H-Si(111) surface with each top Si atom singly terminated, etch step (*Si)3Si• + CHF3(g) → (*Si)3SiF + CHF2(g) (the dangling bond taking F from CHF3), 1.15 nm² slab model | r2SCAN+rVV10 | μ⊥(TS) − μ⊥(initial surface) per cell, positive toward the vacuum 0.21 e Å | Hirshfeld atomic charge q(Si) of the reacting atom at the TS 0.07 e | Hirshfeld atomic charge q(C) of the reacting atom at the TS 0.23 e | Hirshfeld atomic charge q(F) of the reacting atom at the TS -0.16 e | shift in the out-of-plane dipole per cell relative to the pre-step surface (positive toward vacuum, after reaction and loss of any volatile product) -0.13 e Å